Computed values

Q: What does HSE06-D3(BJ)//r2SCAN+rVV10 give for the reaction N-H* + SiMe3(OMe) → N-SiMe3* + MeOH (first ligand exchange) on β-Si₃N₄(0001) bearing 6.0 NH₂ groups and 6.0 NH groups per nm² (slab model with a 1.50 nm² lateral cell) (remark: r2SCAN+rVV10 missed its lab check on barriers)?
A: The activation barrier (from the adsorbed state) is 1.38 eV, the transition-state energy (relative to the separated reactants) is 0.84 eV, the reverse barrier (from the adsorbed products) is 1.06 eV and the overall barrier (largest rise from any state to a later one, desorption included) is 1.38 eV.

Q: What does HSE06-D3(BJ)//r2SCAN+rVV10 give for the reaction SH* → S* + H* (decomposition of an adsorbed fragment; the group's H moves to a surface Si atom that is two bonds from its site, and its S atom bonds to a surface Si atom that is two bonds from its site) at the two atoms of one dimer (Si-SH and Si-H) on otherwise clean silicon (001)-(2×1) surface (slab model with a 2.36 nm² lateral cell) (remark: r2SCAN+rVV10 missed its lab check on barriers; a spin crossing wasn't calculated; its electronic state is in doubt)?
A: The activation barrier (from the start of the path) is 0.90 eV and the reverse barrier is 1.12 eV.

Q: What does HSE06-D3(BJ)//r2SCAN+rVV10 give for the reaction SiMe3(NEt2) → SiMe3* + NEt2* (SiMe3(NEt2) = (diethylamino)trimethylsilane) on amorphous Al₂O₃ film surface with an areal OH density of 7.2/nm² (1.11 nm² of surface per supercell) (remark: r2SCAN+rVV10 missed its lab check on barriers; one patch of a glass that a learned potential made; the slab has a lower form)?
A: The activation barrier (from the adsorbed state) is 1.57 eV and the transition-state energy (relative to the separated reactants) is 0.38 eV.

Task: estimate the RPBE//r2SCAN+rVV10 result for the etch step *Al + *NH2 + HF(g) + HF(g) → *Al-F + HF(g) + NH3(g) (HF turning NH2 into NH3, with a second HF as the proton's relay) on (10-10) surface of AlN with one NH₂ bonded to each outermost aluminum atom and one H to each outermost nitrogen atom (simulation box with 0.93 nm² in-plane area) (remark: not checked against measurements; a higher saddle may lie on the way; the saddle covers only a later part of the step).
Answer: activation barrier (from the start of the path) 0.70 eV, transition-state energy (relative to the separated reactants) -0.48 eV and overall barrier (largest rise from any state to a later one, desorption included) 0.70 eV

Q: What does ωB97M-V//r2SCAN+rVV10 give for the reaction C5H7O2* + H2 → Hacac + H* at a full inhibitor layer of acetylacetone (enol) (bound by Hacac + OH* → C5H7O2* + H2O; 3.0 per nm²) on hydroxylated (-111) surface of monoclinic ZrO₂, with 4.5 bridging OH groups per nm² (1.33 nm² of surface per supercell) (remark: r2SCAN+rVV10 missed its lab check on layers' densities and losses)?
A: The activation barrier (from the adsorbed state) is 2.33 eV, the transition-state energy (relative to the separated reactants) is 2.23 eV, the reaction energy (from the separated reactants to the adsorbed products) is 2.09 eV, the reaction energy (from the separated reactants to the separated products) is 2.87 eV and the desorption energy of the gaseous product is 0.78 eV.

Task: estimate the r2SCAN+rVV10 result for the reaction RuCpEt(CO)2 → C9H9O2Ru* + H* (by C-H scission; RuCpEt(CO)2 = dicarbonyl(cyclopentadienyl)(ethyl)ruthenium) on bare Ru(0001) (1.01 nm² cell) (remark: this method missed its lab check on barriers; a lower path may exist).
Answer: activation barrier (from the adsorbed state) 0.19 eV and transition-state energy (relative to the separated reactants) -3.04 eV

Q: What does rev-vdW-DF2//r2SCAN+rVV10 give for the etch step Cl2(g) → Cl (held as an anion, near the surface but with no covalent bond to it) + Cl (on 1 S) (Cl2 breaking its Cl-Cl bond) on monolayer WS2 (periodic surface cell, 1.39 nm² in area) (remark: not checked against measurements)?
A: The activation barrier (from the adsorbed state) is 1.35 eV, the transition-state energy (relative to the separated reactants) is 1.09 eV, the reverse barrier is 0.03 eV and the overall barrier (largest rise from any state to a later one) is 1.35 eV.

Task: estimate the RPBE//r2SCAN+rVV10 result for the reaction O-GaMe2* + NH2 → O-GaMe(CH2)* + NH3 (hydrogen abstraction by a radical; following O-H* + GaMe3 → O-GaMe2* + CH4; the grafted Ga is bonded to one O and one OH of the surface) on α-cristobalite SiO₂(101) with a single-silanol density of 4.9 nm⁻² (simulation box cross-sectional area: 1.63 nm2) (remark: not checked against measurements; a lower path may exist; depends by tenths of an eV on whether the radical is hydrogen-bonded; depends on whether the radical takes a hydrogen bond).
Answer: activation barrier (from the adsorbed state) 0.53 eV, transition-state energy (relative to the separated reactants) 0.28 eV, reverse barrier (from the adsorbed products) 0.97 eV and overall barrier (largest rise from any state to a later one, desorption included) 0.53 eV

Q: What does optB88-vdW//r2SCAN+rVV10 give for the reaction Ru(dmbd)(CO)3 → Ru(dmbd)(CO)2* + CO* (Ru(dmbd)(CO)3 = tricarbonyl(2,3-dimethylbutadiene)ruthenium) at a full inhibitor layer of butylphosphonic acid (bound by BuPO3H2 → PC4H10O3* + ½ H2; 5.6 per nm²), less one molecule per cell, on bare TiN(100) (1.78 nm² cell) (remark: not checked against measurements; from a constrained structure, not a true saddle; its electronic state is in doubt)?
A: The activation barrier (from the adsorbed state) is 4.60 eV.

Q: What does r2SCAN+rVV10 give for the reaction MoCl5 → MoCl5* (between the inhibitors) at a full inhibitor layer of butylamine (bound by BuNH2 → C4H10N* + ½ H2; 5.9 per nm²) on bare Mo(110) (1.54 nm² cell) (remark: not checked against measurements; the adsorbed precursor is ionized, so this holds only at about one per cell; the inhibitors move aside, over an unknown barrier; the top may be a constrained point on the way into the layer)?
A: The activation barrier (from the adsorbed state) is 1.95 eV.

Task: estimate the r2SCAN+rVV10 result for the etch step (*Ge)2(*GeH)GeH + HF(g) → (*Ge)2(*GeH)GeF + H2(g) (HF replacing H) on H/Ge(100)-(2×1) with H-Ge-Ge-H dimers (simulation box with 1.28 nm² in-plane area) (remark: this method missed its lab check on barriers).
Answer: activation barrier (from the adsorbed state) 1.44 eV, transition-state energy (relative to the separated reactants) 1.20 eV and reverse barrier (from the adsorbed products) 1.63 eV

Task: estimate the HSE06-D3(BJ)//r2SCAN+rVV10 result for the reaction Si-H* + GaMe3 → Si-GaMe2* + CH4 (ligand exchange on a hydrogen-ended surface) on H-terminated Si₀.₅Ge₀.₅(100)-(2×1) with one H per dimer atom (slab model with a 1.22 nm² lateral cell) (remark: not checked against measurements; one random arrangement of the alloy).
Answer: activation barrier (from the adsorbed state) 1.10 eV, transition-state energy (relative to the separated reactants) 0.50 eV, reverse barrier (from the adsorbed products) 1.77 eV and overall barrier (largest rise from any state to a later one, desorption included) 1.10 eV